interstitial H in amorphous In-Sn-Zn-O with an In:Sn:Zn atomic ratio of 3:1:2, 145-atom supercell, sample 2 by r2SCAN + transition-state theory (remark: a learned potential made the glass; the activation energy is too high, to judge by measurements on In-Ga-Zn oxides) => log10 of the defect diffusion coefficient in cm²/s for charge state +1 at 100 °C -15.3, log10 of the defect diffusion coefficient in cm²/s for charge state +1 at 200 °C -12.5, log10 of the defect diffusion coefficient in cm²/s for charge state +1 at 300 °C -10.7, log10 of the defect diffusion coefficient in cm²/s for charge state +1 at 400 °C -9.5
diamond cubic silicon, Zn_Si-Bi_Si pair, most stable geometry for each charge state by HSE => ε(0/-1) − E_VBM at ΔV/V = -1.5% (hydrostatic) 0.297 eV, ε(0/-1) − E_VBM at ΔV/V = +1.5% (hydrostatic) 0.307 eV, charge transition level ε(0/-1) relative to the VBM at -2% biaxial strain in the (001) plane, most favorable defect orientation 0.267 eV, charge transition level ε(0/-1) relative to the VBM at +2% biaxial strain in the (001) plane, most favorable defect orientation 0.198 eV, thermodynamic transition level (0/-1) relative to the valence band maximum, uniaxial stress along [110] giving -1% strain, energetically preferred orientation 0.257 eV, thermodynamic transition level (0/-1) relative to the valence band maximum, uniaxial stress along [110] giving +1% strain, energetically preferred orientation 0.293 eV
the reaction CH3CH(CH3)OH* → CH3CH(CH2)OH* + H* on Ru(0001) precovered with 1.9 (Cp) per nm², 1.59 nm² cell by rev-vdW-DF2 (remark: this method missed its lab check on clean surfaces' barriers) => E_TS − E_IS, with the adsorbed reactant as initial state 0.69 eV
one F guest atom on free-standing monolayer 1H-WS2 with a top-and-bottom pair of V_S (closest possible) by rev-vdW-DF2 on r2SCAN+rVV10 geometries (remark: barely checked against measurements) => energy required to remove the atom from its most stable site to the free-atom state 4.19 eV, formation energy at the deepest site with ½ F2 as reference -3.02 eV, energy of the most stable site referenced to the pristine-sheet adatom -2.52 eV
amorphous In-Ga oxide (In:Ga = 1:1), O atom (bonded to 2 In and 1 Ga; 2.73 Å from the defect) at two interstitial H from a split H2 (charge 0; as one H on metal and a hydroxyl; the metals nearest to either H are In at 1.8 Å, Ga at 2.3 Å, In at 2.7 Å, In at 2.7 Å and In at 2.8 Å) by LAK on r2SCAN geometries (remark: such values missed their lab check; a learned potential made the glass; the sign means little, as η is near 1) => ¹⁷O quadrupolar coupling constant C_Q 3.93 MHz
α-quartz germanium dioxide, Al_Ge-Al_Ge pair, most stable geometry for each charge state by r²SCAN (remark: not checked against measurements) => relaxation volume for q = -1, E_F at the VBM 8.1 Å3, relaxation volume of the defect with charge -1, electron chemical potential at the CBM 1.4 Å3
amorphous SiO2 with 4.1 OH groups/nm², C atom (in a molecule with no bond to the surface; bonded to H, C and N; one of 2 alike) of intact adsorbed imidazole, coverage = 0.69/nm2 by r2SCAN ΔSCF on r2SCAN+rVV10 geometries (remark: not checked against measurements; one small patch, and a learned potential made the glass; the surface is metastable, as it has a lower form) => core-level C 1s binding-energy shift (relative to C bonded to H, C and N in gaseous imidazole, a mean over 2 such atoms) -0.28 eV, initial-state part of the C 1s shift (relative to C bonded to H, C and N in gaseous imidazole, a mean over 2 such atoms) 0.48 eV, final-state (screening) part of the C 1s shift (relative to C bonded to H, C and N in gaseous imidazole, a mean over 2 such atoms) -0.76 eV
monoclinic HfO2 (P21/c), Si on Hf's site next to Zr on Hf's site, charge 0, atom: Si with 4 O at 1.64 to 1.73 Å, part of the defect by HSE06 ΔSCF on r2SCAN geometries (remark: such values missed their lab check; the frozen core may make Si's shifts 10 to 20% too large) => Si 2p XPS chemical shift vs. Si on the Hf site (q = 0) -0.03 eV
cubic tungsten mononitride (Pm-3m, No. 221), He_i, lowest-energy site, He coordinated by 6 N, relative to He gas by RPBE on rescaled r2SCAN geometries (remark: not checked against measurements) => dissolution energy neglecting zero-point vibrations 1.75 eV, impurity solution energy after r2SCAN zero-point correction 1.88 eV
AlP (space group F-43m) doped with Sn to 1.5×10²¹ cm⁻³ (6.25% substitution of Al), periodic neutral impurities, r2SCAN lattice of the undoped host by r²SCAN (remark: the same calculation in HSE06 missed its lab check) => SOC-induced change in the optical effective mass (undoped host, rigid-band approximation, same electron concentration) 0.0 %
gas-phase reaction Hf(OMe)3(SH) → Hf(OMe)3 + SH by a collision-limit estimate on ωB97M(2)//PBE0-D3(BJ) (remark: not checked against measurements) => upper limit of log10 k∞ (k∞ in s⁻¹) at 200 °C -25.9, upper limit of log10 k∞ (k∞ in s⁻¹) at 300 °C -18.2, upper limit of log10 k∞ (k∞ in s⁻¹) at 400 °C -12.8
N vacancy plus O close to the interface between Al2SiO5 and the (0001) face of GaN, Ga-face GaN(0001)/Al2SiO5, interface no. 1, 1.5 Å on the GaN side by TASK (remark: one site in one model; one charge is only metastable; the same calculation in HSE06 missed its lab check) => Fermi level position above the GaN VBM where the stable charge state changes between +1 and 0 3.39 eV, Fermi level position above the GaN VBM where the stable charge state changes between +1 and -1 3.27 eV, Fermi level position above the GaN VBM where the stable charge state changes between 0 and -1 3.14 eV
4H-silicon carbide, C_i-Si_C pair, 4H polytype, charge +1, spin 1/2, on the quasi-cubic site of C, about Cs symmetry, nucleus: C with 4 Si at 1.82 to 1.87 Å, 2.7 Å from the atom with the most spin, mean of 2 alike by HSE (remark: this charge is never the stable one) => ¹³C hyperfine tensor eigenvalue with the smallest absolute value 11.3 MHz, principal ¹³C hyperfine coupling constant of intermediate magnitude 11.4 MHz, ¹³C hyperfine principal value A_zz (largest in magnitude) 17.2 MHz, core-polarization correction to the ¹³C Fermi-contact hyperfine coupling -1.27 MHz
wurtzite ZnO(10-10) fluorinated to 11.9 F/nm², surface Zn atom (bonded to 2 O and 3 F; 2.5 Å below the adsorbate-free surface's top heavy atom) beside reacted InMe3 (split into C2H6In (on F and O) and CH3 (on Zn)), coverage = 0.75/nm2 by r2SCAN ΔSCF on r2SCAN+rVV10 geometries (remark: its lab check passed, but had no case like this; the surface is metastable, as it has a lower form; its calibration, in a metal, may not carry over; other products may be lower) => Zn 2p3/2 binding energy (referenced to the vacuum level of the adsorbate-free surface, calibrated to one measured line) 1028.43 eV
α-gallium nitride, F_i-Sc_Ga pair, M_tot = 0 μ_B at q = +1, M_tot = 1 μ_B at q = 0 by HSE (remark: the same atoms are lower as another defect; one charge is never the lowest (negative U)) => (1+/0) thermodynamic transition level above the valence band edge 0.68 eV, (1+/0) thermodynamic transition level below the conduction band edge 2.54 eV
m-zirconia, W_Zr by r²SCAN (remark: the spin is unsure) => no. of unpaired e⁻ (charge -3) 1